When ZnCd4SeTe4 (Imm2, #44) is calculated with AM05, the V/N is 31.7 Å3/atom.

We ran WC on ScSbSe3 (P21/m) and found that its calculated electronic band gap is 0.51 eV.

When HfZr5N6 (P-6m2, #187) is calculated with optB86b-vdW, the DOS within ~0.4 eV of E_F is 0.276 states/eV per atom.

We ran PET-OMAD-S+D3(BJ) (machine-learned potential) on RbKHgTe (I-4m2) and found that its V/N is 33.2 Å3/atom.

We ran HSE06 on Li3RhO4 (Cmmm, #65) (under biaxial strain of -2% in the (010) plane) and found that its V/N is 8.6 Å3/atom.

When Rb2TeBr4 (I4/mmm, #139) is calculated with DD-PBE0, the calculated E_g (direct) is 4.145 eV.

When Ta3Al2 (P4/mbm, #127) is calculated with PET-MAD-S 1.6 (machine-learned potential) (remark: without LO-TO splitting), the top zone-centre optical mode is 505 cm-1.

When ZrFeIrIn (F-43m, #216) (same cell size and shape as TiFeIrIn) is calculated with SOGGA, the net magnetization is 0.00 Bohr magnetons per atom.

We ran optB88-vdW on Rh2GaGe (Fm-3m, #225) (remark: without LO-TO splitting) and found that its top zone-centre optical mode is 180 cm-1.

We ran rVV10 on BS (Fmm2, #42) and found that its E_f is -0.48 eV/atom.

We ran PET-OMat-S (machine-learned potential) on BiMoN3 (Cmcm, #63) (under biaxial strain of -2% in the (001) plane) and found that its minimum optical phonon frequency ω_min at the Γ point (imaginary modes negative) is 59.46 cm-1.

When zinc-blende CdS (F-43m, #216) (under biaxial strain of -0.5% in the (110) plane) is calculated with r²SCAN, the density is 4.735 g/cm^3, the average nearest-neighbor distance ⟨d_NN⟩ is 2.543 Å, the minimum first-shell distance around Cd is 2.543 Å, the distance from cadmium to the furthest atom in its first coordination sphere is 2.544 Å and the out-of-plane strain ε_⊥ for the (110) orientation is 0.520 %. In experiments on unstrained CdS (cubic, F-43m), the density is 4.82 g/cm³.

When LiLu2NbO6 (R3, #146) is calculated with HSE12s, the calculated E_g (direct) is 5.822 eV.

We ran HSE06 on HfSeH2 (R3m, #160) (under biaxial strain of -1.5% in the (0001) plane) and found that its lattice parameter along the a axis is 3.421 Å, its cell length c is 13.76 Å, its density is 9.271 g/cm^3, its average nearest-neighbor distance ⟨d_NN⟩ is 2.149 Å, its minimum first-shell distance around Se is 2.571 Å and its distance from selenium to the furthest atom in its first coordination sphere is 3.172 Å.

When Ir5Ni (P4/mmm, #123) is calculated with TM, the DOS within ~0.4 eV of E_F is 1.048 states/eV per atom.

We ran r²SCAN on MgCd4ZnSe6 (P3m1, #156) and found that its V/N is 27.4 Å3/atom.

We ran SevenNet-l3i5 (machine-learned potential) on Al2In3P4Sb (R3m, #160) and found that its V/N is 25.9 Å3/atom.

When Ba2AuP (Fm-3m) is calculated with RPA@r2SCAN, the E_f is -1.03 eV/atom.

We ran PET-MAD-S 1.6 (machine-learned potential) on Cs5AgCl4 (I4/mmm) (+1.6% uniaxial strain along [001], other dimensions held) and found that its minimum optical phonon frequency ω_min at the Γ point (imaginary modes negative) is 17.61 cm-1.

When MnCuSe2 (P-4m2, #115) is calculated with r2SCAN+rVV10, the minimum optical phonon frequency ω_min at the Γ point (imaginary modes negative) is 103.0 cm-1.

We ran rVV10+SOC on Na2RuCl6 (R-3) and found that its highest spin magnetic moment among all atomic sites is 1.405 Bohr magnetons and its maximum absolute m_orb over all atomic sites is 0.217 Bohr magnetons.

When Au3SnBiSb (Cmcm, #63) is calculated with r²SCAN, the average nearest-neighbor distance around Bi (CN = 6) is 2.907 Å.

When LaCu2B2C (I4/mmm, #139) is calculated with PBEsol, the E_f is -0.24 eV/atom.

We ran r²SCAN on Pt2RhAl (P4/mmm) and found that its minimum optical phonon frequency ω_min at the Γ point (imaginary modes negative) is 94.34 cm-1.